{"formula": "tetragonal Nb8Au", "sg": "#139", "case": "(1 1 0) slab, 20.5 Å thin film", "xc": "r²SCAN", "work function φ [eV]": 4.51}
{"formula": "rhombohedral Zr2ZnN", "sg": "#166", "case": "(11-20) slab, 9.8 Å thin film", "xc": "GGA-PBEsol", "work function φ [eV]": 3.25}
{"formula": "tetragonal IrNi", "sg": "#141", "case": "(0 0 1) slab, 11.2 Å thin film", "xc": "MS-B86bl", "work function φ [eV]": 5.31}
{"formula": "tetragonal Ta4Mn", "sg": "#87", "case": "(1 0 0) slab, 10.8 Å thin film", "xc": "r²SCAN", "work function φ [eV]": 3.95}
{"formula": "tetragonal Ir8Co", "sg": "#139", "case": "(1 0 0) slab, 8.0 Å thin film", "xc": "HSE", "remark": "doubtful", "work function φ [eV]": 4.69}
{"formula": "Co5Ni", "sg": "P-62m", "case": "(10-10) surface, 7.4 Å film", "xc": "GGA-PBEsol", "work function φ [eV]": 4.46}
{"formula": "SrCuSn2", "case": "(001) film, about 9 Å thick, with Al for the outermost Sn", "xc": "HSE", "work function φ [eV]": 3.65}
{"formula": "orthorhombic AuGa", "sg": "#62", "case": "(1 0 0) slab, 9.1 Å thin film", "xc": "r²SCAN", "work function φ [eV]": 4.38}
{"formula": "monoclinic CrPtNi3", "sg": "#12", "case": "(0 1 0) slab, 5.4 Å thin film", "xc": "r²SCAN", "work function φ [eV]": 4.86}
{"formula": "tetragonal ScFeC2", "sg": "#129", "case": "(1 0 0) slab, 6.6 Å thin film", "xc": "r2SCAN+rVV10", "work function φ [eV]": 3.71}
{"formula": "monoclinic IrNiSe4", "sg": "#12", "case": "two-dimensional (2D) nanosheet, 3-layer", "xc": "DFT-LDA", "work function φ [eV]": 5.47}
{"formula": "orthorhombic HfAs", "sg": "#63", "case": "(0 0 1) slab, 17.5 Å thin film", "xc": "HISS", "work function φ [eV]": 3.19}
{"formula": "tetragonal MnPt4Ni5", "sg": "#83", "case": "(1 1 0) slab, 8.4 Å thin film", "xc": "r²SCAN", "work function φ [eV]": 4.75}
{"formula": "rhombohedral Ba2BiI", "sg": "#166", "case": "(10-10) slab, 13.1 Å thin film", "xc": "r²SCAN", "work function φ [eV]": 3.10}
{"formula": "tetragonal Sr2Ca2SbBiO", "sg": "#107", "case": "(1 0 0) slab, 7.1 Å thin film", "xc": "r²SCAN", "work function φ [eV]": 3.32}
{"formula": "orthorhombic OsGa2", "sg": "#70", "case": "(0 0 1) slab, 6.5 Å thin film", "xc": "HSE", "remark": "doubtful: the k-mesh, or the interpolation on it, may be too coarse", "work function φ [eV]": 4.70}